First-principles data

Y on Hf's site next to a vacancy of O in HfSiO4 (I41/amd) (charge 0, spin 1/2, about Cs symmetry, nucleus: O with 1 Si at 1.62 Å, 1 Hf at 2.11 Å and 1 Y at 2.33 Å, 3.5 Å from the atom with the most spin, mean of 2 alike) was studied in PBEsol on HSE06 geometries (remark: this charge is never the stable one), where its isotropic ¹⁷O hyperfine coupling a equals -3.64 MHz, its axial ¹⁷O hyperfine coupling b (A∥ = a + 2b) equals -1.88 MHz, its quadrupole coupling eQVzz/h of ¹⁷O equals -2.97 MHz and its net spin on the atom (in its Voronoi cell) equals 0.020 electrons. Within hybrid DFT (HSE06), a pair made of an O vacancy and a Si substitutional on Al in theta-Al2O3 (charge 0, spin 1/2, on the Al site with 4 O at a mean 1.77 Å and the O site with 3 Al at a mean 1.79 Å, about C1 symmetry, nucleus: O with 3 Al at 1.76 to 1.86 Å, 3.36 Å from the atom with the most spin) is found to have an isotropic ¹⁷O hyperfine coupling a of -33.6 MHz, an axial ¹⁷O hyperfine coupling b (A∥ = a + 2b) of -2.63 MHz, a quadrupole coupling eQVzz/h of ¹⁷O of 4.22 MHz, a field-gradient asymmetry η of 0.08, a net spin on the atom (in its Voronoi cell) of 0.023 electrons and a net s spin on the atom (in its PAW sphere) of 0.004 electrons. Within hybrid DFT (HSE06), La on Zr's site next to W on Hf's site in HfZrO4 (Pc) (polar orthorhombic phase, Hf and Zr in alternate (001) planes, charge -3, spin 1, about C1 symmetry, nucleus: O with 2 Zr at 2.14 to 2.22 Å, 1 W at 2.21 Å and 1 Hf at 2.24 Å, 2.21 Å from the atom with the most spin) is found to have an isotropic ¹⁷O hyperfine coupling a of -3.55 MHz, an axial ¹⁷O hyperfine coupling b (A∥ = a + 2b) of 2.10 MHz, a quadrupole coupling eQVzz/h of ¹⁷O of 1.33 MHz, a field-gradient asymmetry η of 0.79, a net spin on the atom (in its Voronoi cell) of 0.072 electrons and a net s spin on the atom (in its PAW sphere) of 0.001 electrons. A pair made of the Cu interstitial and an Y substitutional on Hf in monoclinic HfO2 (charge -1, spin 1/2, about C1 symmetry, nucleus: O with 4 Hf at 2.10 to 2.32 Å, 2.88 Å from the atom with the most spin) was studied in hybrid DFT (HSE06) (remark: this charge is never the stable one), where its isotropic ¹⁷O hyperfine coupling a equals -15.9 MHz, its axial ¹⁷O hyperfine coupling b (A∥ = a + 2b) equals -7.60 MHz, its quadrupole coupling eQVzz/h of ¹⁷O equals -0.52 MHz, its field-gradient asymmetry η equals 0.73, its net spin on the atom (in its Voronoi cell) equals 0.068 electrons and its net s spin on the atom (in its PAW sphere) equals 0.002 electrons. Within PBEsol on HSE06 geometries, P on Si's site in ZrSiO4 (I41/amd) (charge 0, spin 1/2, about Cs symmetry, nucleus: O with 1 P at 1.55 Å and 2 Zr at 2.24 to 2.35 Å, 4.35 Å from the atom with the most spin, mean of 2 alike) (remark: this charge is never the stable one; not a gapped ground state in this method) is found to have an isotropic ¹⁷O hyperfine coupling a of -5.28 MHz, an axial ¹⁷O hyperfine coupling b (A∥ = a + 2b) of -0.14 MHz, a quadrupole coupling eQVzz/h of ¹⁷O of -5.15 MHz and a net spin on the atom (in its Voronoi cell) of 0.003 electrons. Within r2SCAN on HSE06 geometries, a pair made of a S substitutional on O and a B substitutional on Si in low quartz (SiO2) (charge +2, spin 1/2, about C1 symmetry, nucleus: O with 2 Si at 1.59 to 1.63 Å, 3.81 Å from the atom with the most spin) (remark: in a test radical the isotropic part was over 25% off the all-electron value) is found to have an isotropic ¹⁷O hyperfine coupling a of -4.22 MHz and an axial ¹⁷O hyperfine coupling b (A∥ = a + 2b) of -0.90 MHz. Within PBEsol on HSE06 geometries, an Os substitutional on Ge in rutile GeO2 (charge +1, spin 3/2, about D2h symmetry, nucleus: O with 3 Ge at 1.88 to 1.91 Å, 3.45 Å from the atom with the most spin, mean of 4 alike) (remark: the ground state is unsure; not a gapped ground state in this method) is found to have an isotropic ¹⁷O hyperfine coupling a of -3.60 MHz, an axial ¹⁷O hyperfine coupling b (A∥ = a + 2b) of -0.69 MHz, a quadrupole coupling eQVzz/h of ¹⁷O of 7.97 MHz and a net spin on the atom (in its Voronoi cell) of 0.016 electrons. A pair made of a P substitutional on Si and a P substitutional on Si in sinoite (Si2N2O) (charge -1, spin 1/2, about C1 symmetry, nucleus: O with 2 Si at 1.62 Å, 3.16 Å from the atom with the most spin) was studied in r2SCAN on HSE06 geometries (remark: this charge is never the stable one; in a test radical the isotropic part was over 25% off the all-electron value), where its isotropic ¹⁷O hyperfine coupling a equals -17.5 MHz and its axial ¹⁷O hyperfine coupling b (A∥ = a + 2b) equals -3.85 MHz. A pair made of a Sc substitutional on Zr and a Nb substitutional on Zr in m-ZrO2 (charge +1, spin 1/2, about C1 symmetry, nucleus: O with 3 Zr at 2.06 to 2.23 Å, 2.61 Å from the atom with the most spin) was studied in PBEsol on HSE06 geometries (remark: a lower, rearranged state exists), where its isotropic ¹⁷O hyperfine coupling a equals -10.2 MHz, its axial ¹⁷O hyperfine coupling b (A∥ = a + 2b) equals -17.3 MHz, its quadrupole coupling eQVzz/h of ¹⁷O equals -2.03 MHz and its net spin on the atom (in its Voronoi cell) equals 0.112 electrons. Within r2SCAN on HSE06 geometries, a Hg substitutional on Mg in MgO (charge -1, spin 1/2, about Oh symmetry, nucleus: O with 5 Mg at 1.93 to 2.12 Å and 1 Hg at 2.36 Å, 2.36 Å from the atom with the most spin, mean of 6 alike) (remark: in a test radical the isotropic part was over 25% off the all-electron value) is found to have an isotropic ¹⁷O hyperfine coupling a of -107 MHz and an axial ¹⁷O hyperfine coupling b (A∥ = a + 2b) of -12.2 MHz. Pt on Ga's site in β-Ga2O3 (C2/m) (charge 0, spin 1/2, on the Ga site with 6 O at a mean 2.00 Å, about C1 symmetry, nucleus: O with 3 Ga at 1.89 to 2.11 Å and 1 Pt at 2.06 Å, 2.06 Å from the atom with the most spin) was studied in hybrid DFT (HSE06), where its isotropic ¹⁷O hyperfine coupling a equals -12.6 MHz, its axial ¹⁷O hyperfine coupling b (A∥ = a + 2b) equals -2.91 MHz, its quadrupole coupling eQVzz/h of ¹⁷O equals -3.33 MHz, its field-gradient asymmetry η equals 0.66, its net spin on the atom (in its Voronoi cell) equals 0.013 electrons and its net s spin on the atom (in its PAW sphere) equals 0.001 electrons. Within PBEsol on HSE06 geometries, Rh on Ti's site in rutile TiO2 (P42/mnm) (charge 0, spin 1/2, about C2h symmetry, nucleus: O with 3 Ti at 1.94 to 1.98 Å, 4.08 Å from the atom with the most spin, mean of 4 alike, the higher in isotropic coupling's size of 2 such) is found to have an isotropic ¹⁷O hyperfine coupling a of -0.48 MHz, an axial ¹⁷O hyperfine coupling b (A∥ = a + 2b) of -0.97 MHz, a quadrupole coupling eQVzz/h of ¹⁷O of 1.02 MHz and a net spin on the atom (in its Voronoi cell) of 0.006 electrons. Within hybrid DFT (HSE06), an Ir substitutional on In in bixbyite In2O3 (Ia-3, cubic) (charge +3, spin 3/2, on the In site with 6 O at a mean 2.18 Å, about S6 symmetry, nucleus: O with 4 In at 2.09 to 2.29 Å, 4.02 Å from the atom with the most spin, mean of 6 alike) is found to have an isotropic ¹⁷O hyperfine coupling a of -2.45 MHz, an axial ¹⁷O hyperfine coupling b (A∥ = a + 2b) of -1.23 MHz, a quadrupole coupling eQVzz/h of ¹⁷O of -1.78 MHz, a field-gradient asymmetry η of 0.28, a net spin on the atom (in its Voronoi cell) of 0.036 electrons and a net s spin on the atom (in its PAW sphere) of 0.001 electrons. Ca on Y's site next to N on O's site in cubic Y2O3 (Ia-3) (charge +1, spin 1/2, on the Y site with 6 O at a mean 2.28 Å, about C1 symmetry, nucleus: O with 1 N at 1.39 Å, 1 Ca at 2.32 Å and 2 Y at 2.44 to 2.52 Å, 1.39 Å from the atom with the most spin) was studied in PBEsol on HSE06 geometries, where its isotropic ¹⁷O hyperfine coupling a equals -9.27 MHz, its axial ¹⁷O hyperfine coupling b (A∥ = a + 2b) equals -38.5 MHz, its quadrupole coupling eQVzz/h of ¹⁷O equals -10.5 MHz and its net spin on the atom (in its Voronoi cell) equals 0.231 electrons. A pair made of an O substitutional on N and a Ca substitutional on Al in AlN (charge +1, spin 1/2, about C1 symmetry, nucleus: O with 3 Al at 1.87 to 1.89 Å and 1 Ca at 2.20 Å, part of the defect, 3.75 Å from the atom with the most spin) was studied in DD-PBE0 on HSE06 geometries, where its isotropic ¹⁷O hyperfine coupling a equals 0.26 MHz, its axial ¹⁷O hyperfine coupling b (A∥ = a + 2b) equals -0.18 MHz, its quadrupole coupling eQVzz/h of ¹⁷O equals 3.16 MHz and its net spin on the atom (in its Voronoi cell) equals 0.001 electrons. Within r2SCAN on HSE06 geometries, a pair made of a F substitutional on O and an Al substitutional on La in A-type La2O3 (charge 0, spin 1/2, on the O site with 6 La at a mean 2.73 Å, about C1 symmetry, nucleus: O with 4 La at 2.33 to 2.39 Å, 2.39 Å from the atom with the most spin) (remark: the cell is far too small for this state; in a test radical the isotropic part was over 25% off the all-electron value) is found to have an isotropic ¹⁷O hyperfine coupling a of -4.00 MHz and an axial ¹⁷O hyperfine coupling b (A∥ = a + 2b) of -3.93 MHz.